Computed values

According to r²SCAN+U, ZnNiP₂O₇ (#2) (at T = 600 K) has a force from third-order IFCs as % of that from second-order IFCs at classical thermal displacements of 18, a 100 × τ_4ph⁻¹/τ_total⁻¹ for heat-carrying modes of 16 and a coherences' conductivity κC as a percentage of total lattice thermal conductivity of 29.
At the DFT (r2SCAN) level, CaAgInF₆ (calcium silver indium fluoride) (#102) shows a powder SHG coefficient of 0.70 pm/V, a maximum second-order NLO coefficient d for co-polarized fundamental and SH waves of 0.81 pm/V and a Miller's ratio of 0.328 pm/V.